Simulation summary

Q: What does r2SCAN+rVV10 give for the (10-13) face of CuCaP (No. 194)?
A: The E_surf is 1.27 J m-2.